Computed values

At the r²SCAN+rVV10//rev-vdW-DF2 level, the reaction Ti(CH2)(CH3)Cp2* → Ti(CH3)Cp2* + CH2* on N/Ti-terminated TiN(100) (remark: the same calculation in rev-vdW-DF2 missed its lab check; the barrier may be too low, as DFT didn't follow the whole path) shows an activation energy from the adsorbed reactant of 1.20 eV. At the r2SCAN level, a Si dangling bond (backed by three Si, a centre of the Pb family) near the interface of SiO2 on Si0.75Ge0.25(110) strained to Si (0.7 Å into the Si0.75Ge0.25 from interface 2, total charge 0, reaction: Si-H + HF → Si-F + H2) (remark: one path at one site in one model; an end point may not be fully relaxed; the products have a lower arrangement; not checked against measurements) shows a reverse barrier of 1.22 eV and an energy of reaction (final minus initial state) of 0.09 eV. According to r²SCAN-D4//ωB97X-D3(BJ), the initial complex of TiHBr3 with BH3 on the gas-phase ligand-exchange pathway to TiH2Br2 + BH2Br (singlet) (remark: not checked against measurements) has an enthalpy at 298 K with respect to the infinitely separated reactants of -209.1 kJ/mol. At the r²SCAN+rVV10 level, the band of the Hf-O stretch of OH bonded to two Hf (mixed with the bend of OH bonded to two Hf; 2 modes per cell) at the reacting site after the step O-H* + TaCl5 → O-TaCl4* + HCl on hydroxylated (-111) surface of monoclinic HfO2 with 2.3 terminal OH/nm² and 2.3 bridging OH/nm² (1.3 nm² cell) (remark: the product may have lower forms; less sure, as it couples to atoms that were held) shows a contribution of the assigned motion to the band of 70 %.